DFT (LDA) predicts that Cs2MgH4 in I4/mmm, no. 139 has a calculated smallest direct gap of 2.979 eV.